RuPtAgAl3 in Amm2, orthorhombic, fixed RuPtCuAl3 cell | r2SCAN | EPC constant λ: 0.491 | mean free path of electrons at 300 K: 4.963 nm
Ti2Ru in Cmcm, orthorhombic | PBEsol | EPC constant λ: 0.506 | mean free path of electrons at 300 K: 6.536 nm
Zr4N3O in Cmmm | r2SCAN | EPC constant λ: 0.889 | mean free path of electrons at 300 K: 3.634 nm
K2HfNbO6 in Fm-3m, cubic | r2SCAN (remark: doubtful) | EPC constant λ: 0.144 | mean free path of electrons at 300 K: 5.552 nm
RuIr3 in Cmmm, orthorhombic | PBEsol | EPC constant λ: 0.430 | mean free path of electrons at 300 K: 7.928 nm
CuAl5 in Pmmm, orthorhombic | r2SCAN | EPC constant λ: 0.427 | mean free path of electrons at 300 K: 16.12 nm
TiRh in Cmmm, orthorhombic | PBEsol | EPC constant λ: 0.796 | mean free path of electrons at 300 K: 3.219 nm
Mo2Pt3Ag3 in Amm2, orthorhombic | r2SCAN (remark: doubtful) | EPC constant λ: 0.876 | mean free path of electrons at 300 K: 1.245 nm
Zr2TiC3 in Immm | PBEsol | EPC constant λ: 0.210 | mean free path of electrons at 300 K: 16.85 nm
W2RuPt in Cmmm, orthorhombic | r2SCAN | EPC constant λ: 0.400 | mean free path of electrons at 300 K: 9.882 nm
Zr2NbC2 in C2/c, monoclinic, fixed Ta2NbC2 cell | PBEsol | EPC constant λ: 0.491 | mean free path of electrons at 300 K: 5.042 nm
hcp magnesium, -1.2% strain applied along the [11-20] axis | r2SCAN | EPC constant λ: 0.225 | mean free path of electrons at 300 K: 27.03 nm [experiment: unstrained Mg (P63/mmc): electron–phonon coupling constant = 0.35 (recommended thermodynamic lambda)]